With DFT-PBEsol, we obtain for YMn2Ga2 (P4/nmm) a calculated density of 6.530 g/cm^3, a mean NN distance of 2.576 angstrom, an a-axis lattice constant of 3.992 angstrom, a unit-cell parameter c of 10.79 angstrom and a mean first-shell distance at the Mn site of 2.481 angstrom.

With DFT (r2SCAN), we obtain for MnRuBi3 (Cmmm) a calculated density of 10.10 g/cm^3, a mean NN distance of 2.771 angstrom, an a-axis lattice constant of 8.650 angstrom, a b-axis lattice constant of 14.12 angstrom, a unit-cell parameter c of 4.217 angstrom and a mean bond length between the Ru site and its 9 nearest neighbours of 2.784 angstrom.